Within LDA, Nb7NiSi8 in Pm, No. 6 is found to have a density of states within about 0.4 eV of the Fermi energy of 0.487 states/eV per atom.